First-principles data

With rev-vdW-DF2, we obtain for trigonal ordered In0.5Ga0.5S0.5Te0.25Se0.25 in P31m (remark: doubtful: it includes the strain energy of another functional's geometry) a formation energy from the elements of -0.51 eV atom⁻¹.
Calculations on C36 Co2Ti with MACE-MPA-0 (machine-learned potential) yield a formation energy from the elements of -0.31 eV atom⁻¹.
Calculations on rhombohedral GaTlZnO4 in R3m with r²SCAN yield a formation energy from the elements of -1.48 eV atom⁻¹.
Calculations on tetragonal WSe3 in P4/ncc with TPSS (remark: doubtful: it includes the strain energy of another functional's geometry) yield a formation energy from the elements of -0.04 eV atom⁻¹.
With PET-OMat-S+D3(BJ) (machine-learned potential), we obtain for rhombohedral AgLuSeTe in R3m a formation energy from the elements of -0.97 eV atom⁻¹.
Experiment gives HfC (Fm-3m) a formation enthalpy of -208 kJ/mol (fcc metal sublattice, 298 K). With PBE, we obtain for NaCl-type HfC a formation energy from the elements of -0.99 eV atom⁻¹.
With PBEsol, we obtain for trigonal MoVN2 in P-3m1 a formation energy from the elements of -0.95 eV atom⁻¹.
With SevenNet-0 (machine-learned potential), we obtain for tetragonal CaNa in P4/mmm a formation energy from the elements of 0.09 eV atom⁻¹.
With SevenNet-l3i5+D3(BJ) (machine-learned potential), we obtain for tetragonal TaAlCa2O6 in P4/mmm a formation energy from the elements of -3.08 eV atom⁻¹.
Calculations on tetragonal Sn3MgO4 in P4mm with LDA (remark: doubtful: it includes the strain energy of another functional's geometry) yield a formation energy from the elements of -1.78 eV atom⁻¹.
Calculations on orthorhombic ZnCa3O4 in Pmm2 with SevenNet-l3i5 (machine-learned potential) yield a formation energy from the elements of -2.47 eV atom⁻¹.
Calculations on 3R-MoSSe with r²SCAN+D3(BJ) yield a formation energy from the elements of -0.90 eV atom⁻¹.
Calculations on HfTa2CN2 in P3m1 with AM05 yield a formation energy from the elements of -1.11 eV atom⁻¹.
Calculations on TaSe2 in P63/mmc with SevenNet-l3i5 (machine-learned potential) (remark: doubtful: it includes the strain energy of another functional's geometry) yield a formation energy from the elements of -0.79 eV atom⁻¹.
Calculations on orthorhombic TaSbO5 in Pmmm with LDA (remark: doubtful: it includes the strain energy of another functional's geometry) yield a formation energy from the elements of -2.32 eV atom⁻¹.
With r²SCAN, we obtain for tetragonal BiAlSr2O6 in P4/mmm a formation energy from the elements of -2.43 eV atom⁻¹.
Calculations on rhombohedral ordered Cd0.5Zn0.5Se0.5Te0.5 in R3m with LDA (remark: doubtful: it includes the strain energy of another functional's geometry) yield a formation energy from the elements of -0.39 eV atom⁻¹.
With PBE, we obtain for Pb3HfNb2O9 in Cmmm (remark: doubtful: it includes the strain energy of another functional's geometry) a formation energy from the elements of -2.22 eV atom⁻¹.
With PBE, we obtain for PbZnTe2 in I4/mcm a formation energy from the elements of -0.29 eV atom⁻¹.
With PBEsol, we obtain for HfTi4Al2N7 in R3m (remark: doubtful: it includes the strain energy of another functional's geometry) a formation energy from the elements of -1.73 eV atom⁻¹.
With PET-OMat-S (machine-learned potential), we obtain for trigonal ordered In0.5Al0.5B2N3 in P3m1 a formation energy from the elements of -0.52 eV atom⁻¹.
Measurements on SnO2 (tetragonal, P42/mnm) find a formation enthalpy of -577.6 kJ/mol (298.15 K). Calculations on fluorite-type SnO2 in Fm-3m with rev-vdW-DF2 yield a formation energy from the elements of -1.67 eV atom⁻¹.
Calculations on BaCo3Ir4O12 in Im-3 with PBE+U yield a formation energy from the elements of -1.36 eV atom⁻¹.
Calculations on orthorhombic ordered Nb0.25Ta0.75Si in Pmm2 with r²SCAN (remark: doubtful: it includes the strain energy of another functional's geometry) yield a formation energy from the elements of -0.28 eV atom⁻¹.
With LDA, we obtain for 2H-GeC (remark: doubtful: it includes the strain energy of another functional's geometry) a formation energy from the elements of 0.44 eV atom⁻¹.
Calculations on rhombohedral ordered ScIn0.5Ga0.5S3 in R3 with MS2 (remark: doubtful: it includes the strain energy of another functional's geometry) yield a formation energy from the elements of -1.34 eV atom⁻¹.
With rev-vdW-DF2, we obtain for monoclinic Cd2Si2As3I3 in Cm a formation energy from the elements of -0.17 eV atom⁻¹.
Calculations on ZrCrN2 in P-6m2 with PET-OMat-S (machine-learned potential) yield a formation energy from the elements of -0.86 eV atom⁻¹.
With SevenNet-l3i5 (machine-learned potential), we obtain for HfZr2AlN4 in Pmm2 a formation energy from the elements of -1.47 eV atom⁻¹.
Calculations on Na3SbS4 in I-43m with revTPSS (remark: doubtful: it includes the strain energy of another functional's geometry) yield a formation energy from the elements of -0.84 eV atom⁻¹.
Calculations on VNbSi2 in R-3m with r²SCAN yield a formation energy from the elements of -0.11 eV atom⁻¹.
With PET-OMat-S (machine-learned potential), we obtain for tetragonal Mn2Co3Fe5 in P4/mmm a formation energy from the elements of 0.02 eV atom⁻¹.